TiN(111) with a full next-N-site layer of O, one in three of them bearing H, band of the Mo-O stretch of O bonded to Mo and three Ti (mixed with the symmetric Ti-O stretch of O bonded to Mo and three Ti; one mode per cell) at the reacting site after the step O-H* + MoO2Cl2 → O-MoO2Cl* + HCl, computational cell 0.9 nm² in area / r2SCAN+rVV10 (remark: such values missed their lab check in r2SCAN+rVV10; an idealized termination; the product may have lower forms) / harmonic frequency: 610 cm-1 / ν̃_harm with H replaced by ²H: 612 cm-1
an O vacancy near the interface of SiO2 on Ge(001), 5.3 Å into the amorphous SiO2 from interface 2, at a site bonded to 2 Si, Fermi level at the VBM of Ge, against O2 molecules / HSE06 (remark: one site in one model; not checked against measurements) / E^f (q = +2): 8.70 eV / E^f (q = +1): 8.02 eV / E^f (q = 0): 5.03 eV
bare Ag(111) surface with adsorbed ethanethiol, non-dissociative adsorption, θ = 0.87 nm⁻² / vdW-DF2 (remark: the same calculation in r2SCAN+rVV10 missed its lab check) / Ead (negative values indicate attraction to the surface): -0.44 eV
hydroxylated MgO(111) carrying 13.1 bridging OH per square nanometre, with adsorbed SiH₂Cl₂, non-dissociative adsorption, θ = 1.09 nm⁻² / r2SCAN+rVV10 (remark: at best metastable, as a reacted form is lower in r2SCAN+rVV10; a bond of the surface opens) / adsorption-induced deformation energy of the surface: 1.74 eV / adsorbate deformation energy: 3.31 eV / interaction energy (E_int) of the distorted fragments, adsorbate and surface: -5.88 eV / E_ads,nl (nonlocal dispersion part of the adsorption energy): -0.29 eV / ΔZPE of adsorption: 0.04 eV / ω_max of the adsorbate (harmonic): 2280 cm-1
SiH₄* dissociation into SiH₃* + H* on the Ir(111) surface at an acac coverage of 1.9 nm⁻², 1.61 nm² cell, acac: acetylacetonate / harmonic transition-state theory on RPBE//rev-vdW-DF2 (remark: the path may rise further; any barrier to entering the layer is left out; only an estimate, as no saddle converged) / decadic logarithm of the reactive sticking coefficient at 300 °C in the absence of blocking by the layer: -6.3
amorphous multicomponent oxide with In, Ga and Zn cations in a mole ratio of 1:3:2, Zn atom (bonded to 4 O; 2.92 Å from the defect) at an O vacancy holding one H (charge -1; as H on metal; the missing O was bonded to 2 Ga and 1 Zn; nearest metals Ga at 1.5 Å, Ga at 1.7 Å, Zn at 2.3 Å, Ga at 3.2 Å and Ga at 3.3 Å) / r2SCAN (remark: not checked against measurements; a learned potential made the glass; metals trap two of the electrons, and in HSE06 such forms are almost never as stable as charge +1; without the cell's charged background, about 0.2 eV higher per unit of positive charge; with the core hole its sign may differ) / initial-state Zn 1s core-level shift (CLS) from the mean Zn binding energy in the defect-free film: 0.30 eV / initial-state Zn 1s core-level shift (CLS) from the same atom's binding energy in the pristine structure: 0.07 eV
amorphous multicomponent oxide with In, Ga and Zn cations in a mole ratio of 1:2:1, Ga atom (bonded to 5 O; to 4 O without the defect; 3.60 Å from the defect) at an O vacancy holding two H (charge 0; as two H on metals; the missing O was bonded to 2 Ga and 1 Zn; nearest metals Ga at 1.7 Å, Zn at 2.6 Å, Ga at 2.6 Å, Ga at 3.1 Å and Ga at 3.1 Å) / r2SCAN (remark: such values missed their lab check; a learned potential made the glass; includes a lasting rearrangement of the glass; the sign means little, as η is near 1) / ⁷¹Ga quadrupole coupling C_Q (eQV_zz/h): -11.2 MHz / electric field gradient asymmetry parameter: 0.96
(21-31) twin in hcp Zr / r2SCAN (remark: not checked against measurements) / Griffith work of fracture of the perfect crystal on the boundary planes: 3.59 J m⁻²
InSb-I, Pd at an interstitial site (Pdᵢ), chemical potentials referenced to the elemental phases / HSE06 (remark: an unsure finite-size correction; a lower state may be missing; a hybrid suits this metal reservoir poorly; not checked against measurements) / E_form (EF at midgap): 0.05 eV / equilibrium charge state for a mid-gap Fermi level: 0.00 e / formation energy at the VBM for charge state 0: 0.05 eV
ordered Mg₀.₁₂₅Zn₀.₈₇₅Se (F-43m), Mg-site P (P_Mg), chemically ordered alloy, growth conditions giving the lowest formation energy, Δμ(P) = 0 eV, Δμ(Mg) = -2.59 eV with respect to elemental P and Mg / r2SCAN with HSE06 band edges (remark: not checked against measurements) / formation energy at the VBM for charge state +2: 0.34 eV / formation energy at the VBM for charge state +1: 0.86 eV / formation energy at the VBM for charge state 0: 2.52 eV / formation energy at the VBM for charge state -1: 4.71 eV / E_form (EF at midgap): 2.11 eV
HfO₂(-111) (monoclinic, fluorinated, F coverage 18.3 nm⁻²), C atom (bonded to 2 C and F; one of 2 alike) of intact adsorbed hexafluorobutadiene, 0.76 nm⁻² coverage / r2SCAN+rVV10 (remark: the surface is metastable, as it has a lower form) / shortest C–C bond length: 1.33 Å / longest C-C bond distance: 1.43 Å / length of the C–F bond: 1.35 Å / height z (z = 0 at the top heavy atom of the adsorbate-free surface): 1.8 Å
ferroelectric LiNbO₃ (R3c), Nb-site Cu (Cu_Nb) / r2SCAN / Bader charge of the Cu atom in charge state +3: 1.48 e / Bader charge of the Cu atom in charge state +2: 1.48 e / Bader charge of the Cu atom in charge state -2: 1.51 e / Bader charge of the Cu atom in charge state -3: 1.30 e / Bader charge of the Cu atom in charge state -4: 0.99 e
amorphous multicomponent oxide with In, Ga and Zn cations in a mole ratio of 2:1:2, O atom (of a hydroxyl; neighbours Zn at 2.03 Å (which has 5 O), Zn at 2.20 Å (4 O), In at 2.28 Å (5 O); H at 0.968 Å; 0.97 Å from the defect) at interstitial H (charge +1; as a hydroxyl; nearest metals Zn at 2.5 Å, Zn at 2.6 Å, In at 2.8 Å, In at 2.8 Å and In at 3.2 Å), 1 eV broadening applied, energy calibrant: measured ZnO peak / LAK with a full core hole on r2SCAN geometries (remark: such values missed their lab check; a learned potential made the glass; includes a lasting rearrangement of the glass) / photon energy at which the O K-edge absorption cross section first reaches 0.25 Mb: 533.12 eV / centroid energy of the O K-edge absorption spectrum between 528 and 548 eV: 539.24 eV / X-ray absorption peak energy Ep (O K edge, 1st of 3 peaks): 535.6 eV / position of the 2nd of 3 oxygen K-edge absorption peaks: 538.4 eV / position of the 3rd of 3 oxygen K-edge X-ray absorption peaks: 545.1 eV
C-type Y₂O₃, N–Hf complex (N_O–Hf_Y), lowest-energy structure taken separately for each charge / HSE06 (remark: not checked against measurements) / relaxation volume in charge state 0: -5.6 Å^3 / (dE_f/dε_∥)_min over orientations, (001) biaxial strain, tension positive, q = 0: 42 meV/% / largest (most positive or least negative) strain derivative of the formation energy among defect orientations, (001) biaxial tension, q = 0: 59 meV/% / strain sensitivity of the defect formation energy under [110] uniaxial tensile stress, signed minimum over orientations (q = 0): -5 meV/% / highest slope of formation energy vs. tensile strain among defect orientations, uniaxial stress along [110], charge 0: 39 meV/%
bare monoclinic ZrO2(001), ordered monolayer of the alcohol C8H18O (R-OH → RO* + H*, R = octyl, H* on a surface anion) / rev-vdW-DF2 (remark: this kind of calculation missed its lab check) / most favorable packing density by energy per molecule (2.48 or 3.73): 2.48 molecules/nm²
elementary step TiBr₄(ads) + H(ads) → TiBr₃(ads) + HBr(ads) on Al-terminated Al₃Ti(110) at a precoverage of 17.1 H nm⁻², slab area 1.4 × 10⁻¹⁴ cm² per cell / harmonic transition-state theory on RPBE//rev-vdW-DF2 (remark: the barrier may be too high, as the path starts above the reactants' lowest state; the layer rearranges into a higher form than its reference, and a lower one may exist; the search may have missed a lower arrangement of the layer; may be too fast, as any rise to the separated fragments isn't counted) / log₁₀(k1/s⁻¹), forward step, per site with θ = 1 for each adsorbed reactant, T = 200 °C: -14.5 / log₁₀(k1/s⁻¹), forward step, per site with θ = 1 for each adsorbed reactant, T = 300 °C: -9.5 / log₁₀(k1/s⁻¹), forward step, per site with θ = 1 for each adsorbed reactant, T = 400 °C: -5.9
reaction Si3H8* → SiH3SiH2* + SiH3* on Si-terminated CoSi2(111) precovered with 0.7 iPr-dad per nm², 1.49 nm² cell, iPr-dad: 1,4-diisopropyl-1,4-diazabutadiene / harmonic transition-state theory on RPBE//rev-vdW-DF2 / log₁₀(k_−1/s⁻¹), reverse step, per site with θ = 1 for each reacting adsorbate, T = 300 °C: -7.8 / decadic logarithm of the reactive sticking coefficient at 300 °C in the absence of blocking by the layer: -16.9
amorphous In-Ga-Zn oxide (In:Ga:Zn = 3:1:1), O atom (neighbours In at 2.09 Å (which has 6 O), In at 2.21 Å (5 O), In at 2.22 Å (6 O), Zn at 2.37 Å (5 O); 2.62 Å from the defect) at an O vacancy with one H 2.2 Å away (charge -1; as H on metal; the missing O was bonded to 2 In and 1 Zn; the metals nearest to the vacant site are In at 1.6 Å, Zn at 1.7 Å, In at 2.4 Å, Ga at 3.3 Å and In at 3.5 Å) / HSE06 on r2SCAN geometries (remark: such values missed their lab check; a learned potential made the glass; it may ionize in a larger cell; metals trap two of the electrons, and in HSE06 such forms are almost never as stable as charge +1; the sign means little, as η is near 1) / ¹⁷O C_Q: -3.51 MHz / electric field gradient asymmetry parameter: 0.93
the first intermediate in the aqueous cleavage of the Si-O bond of Si(CH3)(OH)2-OSi(OH)3 (a cluster model of a low-k organosilicate) by HF2⁻ with NH4⁺, 3 further explicit waters, etchant at 1 mol/L, its parts already together, associative path; at this point: adduct / B3LYP-D4/C-PCM / r(Si–O_leaving): 1.654 Å / length of the new Si-F bond: 1.738 Å / angle between the newly formed bond and the leaving-group bond: 93 deg
monoclinic HfO2(010) between TiN(001) electrodes with 7.5 more O per nm², Hf atom (bonded to 6 O at 1.94 to 2.23 Å; 2.9 Å from the defect's centre; 3.0 Å into the monoclinic HfO2(010) from the electrode's outer plane) at H on O's site (2.0 Å into the monoclinic HfO2(010) from the electrode's outer plane) in a stack / PBEsol ΔSCF on r2SCAN geometries (remark: atoms' shifts narrowly missed their lab check; one small model of the interface; includes a wider rearrangement of the stack; atoms move off their sites; the oxide's binding energies are probably too high) / Hf 4f binding energy relative to gas-phase HfF₄ (solid referenced to the Fermi level, gas to the vacuum level): -8.94 eV
reactant-side complex (gas-phase ligand exchange, AlH₂(CH₃) + BH₃ → AlH₃ + BH₂CH₃), singlet state / PW6B95-D3(BJ)//ωB97X-D3(BJ) (remark: not checked against measurements) / H_rel (298 K, separated reactants as zero): -180.3 kJ/mol
amorphous oxide of In and Ga in the atomic ratio 2:1, O atom (neighbours Ga at 1.80 Å (which has 4 O), Ga at 1.81 Å (4 O); 1.99 Å from the defect) at an O vacancy (charge 0; the missing O was bonded to 2 In and 1 Ga; nearest metals In at 1.7 Å, In at 1.7 Å, Ga at 2.6 Å, Ga at 3.1 Å and Ga at 3.3 Å), 1 eV broadening applied, energy calibrant: measured ZnO peak / r2SCAN with half a core hole (remark: not checked against measurements; a learned potential made the glass; it may ionize in a larger cell) / peak absorption cross section at the oxygen K edge (1st peak out of 3): 1.02 Mb / O K-edge XAS intensity at the top of peak 2 of 3 (as a cross section): 1.09 Mb / O K-edge absorption cross section at the 3rd of 3 peaks: 0.55 Mb
unmodified niobium (110), ordered monolayer of the carboxylic acid C11H5F17O2 (R-COOH → RCOO* + ½ H2, R = 1H,1H,2H,2H-perfluorodecyl), surface density 3.72 molecules per nm², 2 in each cell / BEEF-vdW on rev-vdW-DF2 geometries (remark: not checked against measurements; a carboxylate has bent over, and binds through its carbon too) / reaction energy per molecule relative to the uncoated surface and gas-phase molecules (negative = favorable): -3.57 eV
Zn₂SnO₄ (P4₁22), Sn-site Ni (Ni_Sn) / HSE06 (remark: this method missed its lab check) / lowest stable defect charge state: -2 e